Calculated properties

ZnTe [F-43m], Ga on Zn's site, charge +1
functional: DFT (PBEsol)
interatomic separation r(Ga-Te) for the 4 Te atoms closest to Ga: 2.65 angstrom
force constant k of the Ga–Te stretch (4 nearest Te atoms): 4.6 eV/Å²